DFT results

* wurtzite GaN in P63mc, Pt on Ga's site, charge -1, spin 1, about C3v symmetry: r²SCAN on HSE06 geometries total spin population on the Ga atoms 0.09 electrons, total spin population on the N atoms 0.80 electrons, total spin population on the Pt atoms 1.11 electrons